{"formula": "ordered Al0.75Ga0.25Sb0.25As0.75", "sg": "R3m, #160", "xc": "PET-OMat-S (machine-learned potential)", "bulk elastic modulus [GPa]": 59}